Simulation summary

[HSE06] stannite-type CZGS: calculated widest gap near the Fermi level = 1.685 eV, calculated gap between filled and empty levels = 1.685 eV [observed: band gap = 2.25 eV (stannite, 300 K, direct)]
[PBEsol] La4 Ni1 Pt3 Sn2 (space group Cm): formation energy = -0.94 eV/atom
[HSE06] C6 Nb2 Sc3 Ta1 (space group C2/m), neutral niobium-on-scandium antisite (NbSc) (site 2 of 2), 36-site supercell: density of states within about 0.4 eV of the Fermi level = 0.133 states/eV per atom
[r²SCAN] Ge1 Hf1 Si1 Ta2 (space group Pmc2₁): calculated band gap = 0.00 eV